Computed values

Cr4Mo3V (space group Pmmm, no. 47) by r²SCAN+SOC → magnetic anisotropy constant K 0.047 MJ/m³, anisotropy energy E_ani 0.0062 meV per magnetic atom
Cd2Au4Sr (space group I4/mmm, no. 139) by r2SCAN → Au quadrupolar coupling constant CQ (absolute value) 147 MHz, max. NQR freq. (Au) 82.3 MHz
BaMn2PN (space group Cmcm) by r²SCAN+SOC → Mn orbital magnetic moment (spin quantization axis along b) 0.002 μ_B, Mn orbital magnetic moment (spin quantization axis along a) 0.005 μ_B
amorphous Al0.9Si0.1O0.34N0.8 on GaN by r²SCAN with hybrid band edges (remark: a learned potential made the glass; this method missed its lab check) → valence band offset ΔEv (positive if lower in Al0.9Si0.1O0.34N0.8) -0.407 eV
Al7Au3Nd (space group R-3c, no. 167) by r2SCAN → principal EFG component Vzz at the Au site -6.41 ×10²¹ V/m², ηQ(Au) 0.79, Au quadrupolar coupling constant CQ (absolute value) 84.8 MHz, max. NQR freq. (Au) 46.6 MHz
AgBaTeF (space group P4/nmm, no. 129) by r²SCAN+SOC → 900 K conductivity-to-relaxation-time ratio (undoped) 2.6e-05 ×10¹⁸ per Ω m s
Co2Si on Si(001), with segregated As by r2SCAN → interface energy 0.56 J m-2
NiFeTi2 (space group P4/mmm, no. 123) by r²SCAN+SOC → orbital moment of Fe for c-axis magnetisation 0.026 μ_B, Fe orbital magnetic moment (spin quantization axis along a) 0.027 μ_B
InIrZr (space group Pnma, no. 62) by r2SCAN → principal EFG component Vzz at the Ir site 24.6 ×10²¹ V/m², ηQ(Ir) 0.57
AuTiS2 (space group P63/mmc), 197Au Mössbauer spectrum by r2SCAN → quadrupole splitting (QS) at the Au site -4.58 mm/s, principal EFG component Vzz at the Au site -43.1 ×10²¹ V/m², ηQ(Au) 0.00
AuCsSeS2 (space group C2/c, no. 15) by r²SCAN+rVV10 → principal EFG component Vzz at the Au site -55.0 ×10²¹ V/m², ηQ(Au) 0.12
UCs2O2Cl4 (space group C2/m, no. 12), 300 K by r²SCAN+rVV10 → percentage of the inverse lifetime of heat-carrying phonons due to four-phonon collisions 13, coherence contribution to lattice thermal conductivity in percent 16
In3Y2LaTe6 (space group C2/m, no. 12) by r²SCAN+SOC (remark: The undoped crystal's own electrons and holes change the coefficient by 10 μV/K or more up to 10¹⁸ per cm³ at 300 K, up to 10¹⁹ at 600 K and up to 10¹⁹ at 900 K, and the second set's often at heavier doping and lower temperature too. Those values hang on the gap, and on giving electrons and holes the same relaxation time. r2SCAN usually makes a gap too narrow. HSE06 gives these bands a gap of 0.28 eV) → thermopower S at 600 K (undoped, direction of third-highest electrical conductivity) 9 μV/K
C12H10Cl2CsN2O4 (space group P-1, no. 2), substitutional F on the O site, Wyckoff 2i, x = 0.18, y = 0.35, z = 0.86, at equilibrium with the decomposition phases by r²SCAN+rVV10 with HSE06 band edges (remark: further charges may be stable) → ΔHf (EF = E_VBM + Eg/2) 0.35 eV
In2AsP (space group P-4m2, no. 115), As-on-In antisite defect by HSE06 (remark: further charges may be stable) → (+2/+1) defect level above the top of the valence band 0.45 eV, (+2/+1) defect level below the bottom of the conduction band 0.44 eV, (+1/0) defect level above the top of the valence band 0.74 eV, (+1/0) defect level below the bottom of the conduction band 0.14 eV
PuSb (space group P4/mmm, no. 123), antimony-121 Mössbauer spectra by r²SCAN+rVV10 → antimony isomer shift referenced to InSb 0.38 mm/s, Mössbauer quadrupole coupling of antimony -13.90 mm/s, principal EFG component Vzz at the Sb site 31.7 ×10²¹ V/m²
Ir2MnW (space group I4/mmm, no. 139) by r2SCAN → Ir quadrupolar coupling constant CQ (absolute value) 54.0 MHz, max. NQR freq. (Ir) 27.0 MHz
orthorhombic perovskite BaTiO3(010)/monoclinic AlGa3N4(010) [wurtzite (11-20)] interface by r²SCAN+rVV10 with HSE06 band edges → valence band offset ΔEv (positive if lower in AlGa3N4) -1.88 eV, conduction band offset ΔEc (positive if lower in AlGa3N4) -2.10 eV
YMgCo2Ni2 (space group Imm2) by r²SCAN+SOC → magnetic anisotropy constant K 0.41 MJ/m³, anisotropy energy E_ani 0.11 meV per magnetic atom, μ₀H_a 2.2 T, magnetic hardness parameter κ 1.55, theoretical (BH)_max 42 kJ/m³
AuLaTeS (space group Pbcm, no. 57) by r²SCAN+rVV10 → principal EFG component Vzz at the Au site 31.8 ×10²¹ V/m², ηQ(Au) 0.32
HP-KB3O5, conduction-band electrons by r²SCAN+SOC → thermopower S with 1e+21 carriers/cm³ at 300 K -21 μV/K
AuCuTe4 (space group P2/c, no. 13) by r²SCAN+rVV10 → Au quadrupolar coupling constant CQ (absolute value) 279 MHz, max. NQR freq. (Au) 141 MHz
V3CrO10 (space group P-4m2, no. 115) by r2SCAN → Curie point Tc 121 K, stiffness constant D in the magnon dispersion E = Dq² 349 meV Å², micromagnetic exchange stiffness 0.82 pJ/m
MnZnAsO6 (space group P-31c, no. 163) by r²SCAN+U → C44 33.2 GPa
GaCuV2 (space group P4/mmm, no. 123) by r²SCAN+SOC → anisotropy energy E_ani 0.018 meV per magnetic atom
BiSb3Te6 (space group R3m), holes by HSE06+SOC → thermopower S with 1e+21 carriers/cm³ at 600 K 42 μV/K
SrCa3O4 (space group Pm-3m), Fe on Ca's site by r²SCAN with HSE06 band edges → FWHM at 300 K of the luminescence from hole capture by a centre of charge 0 0.68 eV
Fe6HfGe6 (space group P6/mmm, no. 191) by r²SCAN+SOC → orbital moment of Fe for c-axis magnetisation 0.062 μ_B, Fe orbital magnetic moment (spin quantization axis along a) 0.067 μ_B
VZnO3 (space group P-1, no. 2) by r²SCAN+U → slope of Eg versus pressure -14.9 meV/GPa, calculated volume deformation potential of the band gap aV 0.64 eV, calculated logarithmic volume derivative of the minimum direct bandgap 1.62 eV, B 42.8 GPa
wurtzite-stannite HgCu2SiSe4, neutral missing Si atom, Si-rich limit by r2SCAN (remark: ends as Cu on Si's site beside a vacancy of Cu) → formation enthalpy 1.49 eV
Tl6Hg2Se2S (space group C2/m, no. 12) by r²SCAN+rVV10 → principal EFG component Vzz at the Hg site 7.07 ×10²¹ V/m², ηQ(Hg) 0.13, Hg quadrupolar coupling constant CQ (absolute value) 66.1 MHz, max. NQR freq. (Hg) 33.2 MHz
alpha-OsP4 (space group P21/c), 189Os Mössbauer spectrum by r2SCAN → Mössbauer quadrupole coupling of osmium 19.86 mm/s, principal EFG component Vzz at the Os site 27.9 ×10²¹ V/m², ηQ(Os) 0.44